Calculated properties

compound & symmetry & theory & remark & net spin moment [μ_B/atom] \\
\hline
WLaBaNaO6 & No. 48 & r2SCAN meta-GGA & - & 0.00 \\
YCI & No. 12 & r²SCAN+rVV10 & - & 0.00 \\
Pt4Pd4KSi8 & No. 75 & r2SCAN meta-GGA & - & 0.00 \\
BaRuO4 & Pna21 & r2SCAN meta-GGA & - & 0.00 \\
Sc6Ni14PtSi7 & R3m & r2SCAN meta-GGA & the magnetic order is undecided & 0.02 \\
SnTe & No. 62 & vdW-DF3-opt2 & - & 0.00 \\
Ga9Ta6Ti24CsC18O6 & No. 189 & r2SCAN meta-GGA & the magnetic order is undecided & 0.02 \\
α-ZnSO4 & - & r2SCAN meta-GGA & - & 0.00 \\